Computed values

AgPt4Zn5 (space group P4/mmm) by r2SCAN => mean atomic volume 14.5 Å³ per atom
AgAlLa4Zn2 (space group C2/m) by OFR2 => electronic DOS in a window of about ±0.4 eV centered on the Fermi energy 0.953 states/eV per atom
Au4Pt5 (space group I4/mmm) by r2SCAN => enthalpy of formation 0.05 eV/atom
Rh2Pd (space group I4/mmm), (100) surface, 5.4 Å film by r2SCAN+SOC => vacuum work function 4.74 eV
Ge4Pt3RuSr2 (space group P-4m2), Ag_Pt (4-fold site), 1 in 9 by PBEsol (remark: doubtful: it relaxed to a cell whose proportions differ from the given one's by over 8%) => electronic DOS in a window of about ±0.4 eV centered on the Fermi energy 0.451 states/eV per atom
NiSr3 (space group P6_322) by SevenNet-l3i5 (machine-learned potential) => enthalpy of formation 0.00 eV/atom
IrNb5Rh4 (space group P4/mmm), (101) face, 5.6 Å film by HSE06 (remark: doubtful: it includes the strain energy of another functional's geometry) => surface energy per unit area 2.62 J m-2
Sr2MgIr4Sb3 (space group P-4m2), Sn substituting for Sb (5-fold site), 1 in 12 by r2SCAN => electronic DOS in a window of about ±0.4 eV centered on the Fermi energy 0.473 states/eV per atom
ordered Hf0.75Ti0.25Se2 (space group P-3m1) by N12 (remark: doubtful: the gap is so narrow that the bands may be crossed or inverted) => calculated bandgap 0.06 eV
BaVS3 (space group C2221), (110) surface, 11.4 Å film by r2SCAN (remark: doubtful: the result may have an error that comes from the set-up or the analysis) => ionization potential 3.88 eV
Co3Al (space group P-6m2), (11-20) surface, 5.1 Å film by WC => electronic DOS in a window of about ±0.2 eV centered on the Fermi energy 1.067 states/eV per atom, spin polarisation near the Fermi level -59.58 %, maximum local spin moment 1.833 μ_B
AlBNP (space group R3m), Vac_P^{×}, 64-atom cell by TASK (remark: doubtful: the moment doesn't fit the electron count, so bands are partly filled on this k-mesh) => net spin magnetisation per cell 0.778 μ_B, maximum local spin moment 0.149 μ_B
Mn4GaAl5 (space group C2/m), (100) surface, 11.8 Å film by r2SCAN+rVV10 => net spin moment 1.28 Bohr magnetons per atom
B4Fe (space group P6_3/mmc), (10-10) face, 7.4 Å film by r2SCAN => electronic DOS in a window of about ±0.2 eV centered on the Fermi energy 0.265 states/eV per atom, spin polarisation near the Fermi level -20.99 %, maximum local spin moment 2.327 μ_B
scheelite-type MoO4Sr (space group I4_1/a), Ba_Sr, 1 in 8 by PBEsol => calculated largest spacing between adjacent energy levels near the Fermi level 3.744 eV, calculated highest occupied to lowest unoccupied eigenvalue gap 3.744 eV
CoRuV2 (space group P4/mmm) by r2SCAN => volumetric mass density 8.514 g/cm³, mean nearest-neighbour distance 2.551 Å, mean bond length at the Ru site for 8-fold coordination 2.551 Å, mean bond length at the Co site for 8-fold coordination 2.551 Å